According to r²SCAN+U shifted to the HSE06 gap, AlVF5 (Immm, #71) has a n∞ of 1.43, an ε_inf of 2.05, a refractive index at 589 nm of 1.44, a long-wavelength refractive-index anisotropy of 0.003, a birefringence (λ = 589 nm) of 0.003 and an Abbe no. of 96.
At the r²SCAN shifted to the HSE06 gap level, KTl2Sc3F12 (R-3m) shows a n∞ of 1.56, an ε_inf of 2.43, a refractive index at 589 nm of 1.58, a long-wavelength refractive-index anisotropy of 0.048, a birefringence (λ = 589 nm) of 0.051 and an Abbe no. of 49.
According to r²SCAN+rVV10 shifted to the HSE06 gap, C10H8N4O2 (P21/c, #14) has a n∞ of 2.04, an ε_inf of 4.18, a refractive index at 589 nm of 2.49, a long-wavelength refractive-index anisotropy of 0.900, a birefringence (λ = 589 nm) of 1.541 and a direct optical absorption onset E_onset at 1 μm⁻¹ of 2.32 eV.
At the r²SCAN+U+rVV10 shifted to the HSE06 gap level, Rb2FeBr4 (P-1, #2) shows a n∞ of 1.71, an ε_inf of 2.94, a refractive index at 589 nm of 1.75, a long-wavelength refractive-index anisotropy of 0.018, a birefringence (λ = 589 nm) of 0.020 and an Abbe no. of 30.